Computed values

(001)Si/SiO₂ structure at 1.5% equibiaxial compressive strain, Si atom (bonded to 1 O at 1.66 Å and 3 Si at 2.34 to 2.38 Å; 0.8 Å into the Si from the interface) in a stack by PBEsol ΔSCF on HSE06 geometries (remark: atoms' shifts narrowly missed their lab check; one small model of the interface; the frozen core made Si's shifts 12% too large in test molecules) -> Si 2p binding energy shift relative to the average inside the Si layer 0.86 eV, initial-state Si 2p CLS (vs. Si interior average) 0.57 eV, final-state part of the Si 2p CLS (vs. Si interior mean) 0.29 eV